Simulation summary

Within r2SCAN+D3(BJ), monoclinic HfTiSe2Te2 [Pm, monoclinic] (using the HfZrSe2Te2 cell parameters) (remark: without LO-TO splitting) is found to have an ω_max(Γ) of 252 cm-1.
Rb2HgBr3Cl [Cm] was studied in MACE-MPA-0 (machine-learned potential) (remark: without LO-TO splitting), where its ω_max(Γ) equals 249 cm-1.
Within DFT-LDA, rhombohedral In2S2Se [R-3m, rhombohedral] (remark: without LO-TO splitting) is found to have an ω_max(Γ) of 277 cm-1.
tetragonal CoCuGa2 [I-4m2, tetragonal] was studied in DFT (PBEsol) (remark: without LO-TO splitting), where its ω_max(Γ) equals 238 cm-1.
trigonal LiLaS2 [P-3m1, trigonal] was studied in DFT (PBEsol) (remark: without LO-TO splitting), where its ω_max(Γ) equals 342 cm-1.
Within DFT (PBEsol), Al2Se3 [R-3c] (remark: without LO-TO splitting) is found to have an ω_max(Γ) of 361 cm-1.
tetragonal LaAu2Pb2 [I4/mmm, tetragonal] was studied in MACE-MPA-0 (machine-learned potential) (remark: doubtful: it relaxed to a cell whose proportions differ from the given one's by over 8%; without LO-TO splitting), where its ω_max(Γ) equals 133 cm-1.
Within DFT (PBEsol), tetragonal K2MoF5 [P4/mmm, tetragonal] (remark: not the ground state; doubtful: two programs disagree under PBEsol; without LO-TO splitting) is found to have an ω_max(Γ) of 573 cm-1.
hexagonal WMo3S8 [P-6m2, hexagonal] (+1.12% shear, axes [1-100] and [0001]) was studied in rVV10 (remark: without LO-TO splitting), where its ω_max(Γ) equals 446 cm-1.
Within DFT (PBEsol), orthorhombic Sc3Hf2AlRh6 [Immm, orthorhombic] (biaxially strained by -3.6% in the (010) plane) (remark: without LO-TO splitting) is found to have an ω_max(Γ) of 294 cm-1.
monoclinic LaSc5O9 [Cm, monoclinic] was studied in r2SCAN meta-GGA (remark: without LO-TO splitting), where its ω_max(Γ) equals 675 cm-1.
Within DFT (PBEsol), trigonal CsRbTeF6 [P3, trigonal] (remark: without LO-TO splitting) is found to have an ω_max(Γ) of 505 cm-1.
orthorhombic In3AlP2As2 [Amm2, orthorhombic] was studied in DFT (PBEsol) (remark: without LO-TO splitting), where its ω_max(Γ) equals 365 cm-1.
Within MACE-MPA-0 (machine-learned potential), GaTaO4 [Cmmm] (remark: without LO-TO splitting) is found to have an ω_max(Γ) of 778 cm-1.
tetragonal Pt5Au [P4/mmm, tetragonal] (biaxially strained by +2.4% in the (001) plane) was studied in DFT (PBEsol) (remark: without LO-TO splitting), where its ω_max(Γ) equals 190 cm-1.
Within r2SCAN meta-GGA, tetragonal TiNbSi [P4/nmm, tetragonal] (remark: without LO-TO splitting) is found to have an ω_max(Γ) of 386 cm-1.